First-principles data

We ran DFT (PBEsol) on AlPb in P4/mmm (remark: doubtful) and found that its density of states within about 0.4 eV of the Fermi level is 0.532 states/eV per atom.

When Zr substituting for Ti in Be4TiV in F-43m (25% Zr) is calculated with RPBE, the density of states within about 0.4 eV of the Fermi level is 0.569 states/eV per atom, the spin polarisation near the Fermi level is -36.69 %, the net spin moment of the cell is 9.265 μB and the largest spin moment on one atom is 1.459 μB.

We ran r2SCAN meta-GGA on AlB2-type VB2 in P6/mmm and found that its density of states within about 0.4 eV of the Fermi level is 0.370 states/eV per atom.

We ran DFT-LDA on MnCoAl2 in P4/mmm and found that its density of states within about 0.4 eV of the Fermi level is 0.738 states/eV per atom, its spin polarisation near the Fermi level is -49.80 % and its largest spin moment on one atom is 1.904 μB.